Calculated properties

Mg$_{6}$PtIn$_{2}$ (#157), Cd atom occupying an In lattice site, on 1 of 12 sublattice sites by HSE06 hybrid DFT => density of states within about 0.4 eV of the Fermi level 0.309 states/eV per atom
SrCuP (#194), S atom occupying a P lattice site, on 1 of 8 sublattice sites by r2SCAN meta-GGA => density of states within about 0.4 eV of the Fermi level 0.286 states/eV per atom
MnZnGa$_{2}$ (#123), Fe atom occupying a Mn lattice site, on 1 of 8 sublattice sites by HSEsol => density of states within about 0.4 eV of the Fermi level 0.212 states/eV per atom, spin polarisation near the Fermi level 2.80 %, net spin moment of the cell 0.844 μB, largest spin moment on one atom 4.043 μB
CaAcOsO$_{6}$ (#149) by r2SCAN meta-GGA => density of states within about 0.4 eV of the Fermi level 0.407 states/eV per atom, spin polarisation near the Fermi level 80.87 %, largest spin moment on one atom 0.536 μB
WMoRu3Co3 (P-6m2), Rh substituting for Ru, 1 in 9 by DFT (PBEsol) => density of states within about 0.4 eV of the Fermi level 0.889 states/eV per atom
Pt$_{2}$AuZn (#123) by DFT-LDA => density of states within about 0.4 eV of the Fermi level 0.434 states/eV per atom
NiAg$_{8}$In$_{5}$ (#6), neutral Ni-on-Ag antisite defect (site 7 of 8), 28-site supercell by HSE06 hybrid DFT => density of states within about 0.4 eV of the Fermi level 0.297 states/eV per atom
NiHfAs2 (Pnma) by DFT (PBEsol) => density of states within about 0.4 eV of the Fermi level 0.491 states/eV per atom, shear modulus (Hill average) 61.42 GPa, Young's modulus (Hill average) 159.5 GPa, Poisson's ratio (Hill average) 0.298, longitudinal speed of sound in a polycrystal 4.635 km/s, transverse speed of sound in a polycrystal 2.484 km/s
VWRu$_{6}$ (#187) by OFR2 => density of states within about 0.4 eV of the Fermi level 1.165 states/eV per atom
V$_{2}$ZnN (#194), neutral vanadium vacancy, 32-site supercell by DFT (PBEsol) => density of states within about 0.4 eV of the Fermi level 0.644 states/eV per atom
ZrVMo$_{2}$N$_{4}$ (#10) by DFT (PBEsol) => density of states within about 0.4 eV of the Fermi level 0.437 states/eV per atom
W$_{2}$B (#140), Cr atom occupying a W lattice site, on 1 of 16 sublattice sites by SCAN => density of states within about 0.4 eV of the Fermi level 0.519 states/eV per atom
ScHf$_{2}$Co$_{4}$Si$_{4}$ (#12), Zr atom occupying a Hf lattice site, on 1 of 6 sublattice sites by HSE06 hybrid DFT => density of states within about 0.4 eV of the Fermi level 0.389 states/eV per atom
ZrMn$_{6}$AlSn$_{5}$ (#187), neutral Zr-on-Sn antisite defect (site 1 of 4), 39-site supercell by DFT (PBEsol) => density of states within about 0.4 eV of the Fermi level 0.697 states/eV per atom, spin polarisation near the Fermi level -1.66 %, largest spin moment on one atom 2.244 μB
TiNbCN (#12), Mn atom occupying a Ti lattice site (next to 5 C and 1 N), on 1 of 12 sublattice sites by r2SCAN meta-GGA => density of states within about 0.4 eV of the Fermi level 0.369 states/eV per atom, spin polarisation near the Fermi level 4.04 %, net spin moment of the cell 3.879 μB, largest spin moment on one atom 3.366 μB
orthorhombic LaTiO$_{3}$, Sr atom occupying a La lattice site, on 1 of 8 sublattice sites by r2SCAN meta-GGA => density of states within about 0.4 eV of the Fermi level 0.445 states/eV per atom